r²SCAN run on NbC (space group Fm-3m), dissolved Rh, rich limits set by the pure elements or spontaneous vacancies, ignoring other compounds (remark: this method missed its lab check; this route is in doubt) finished: Q (V_Nb mechanism, equilibrium, Nb-rich, from the most stable site) = 7.15 eV, equilibrium activation energy Q for diffusion via C vacancies in the Nb-rich limit, measured from its lowest-energy site = 3.78 eV, equilibrium activation energy Q for diffusion via Nb vacancies in the C-rich limit, measured from its lowest-energy site = 7.09 eV, Q (V_C mechanism, equilibrium, C-rich, from the most stable site) = 3.97 eV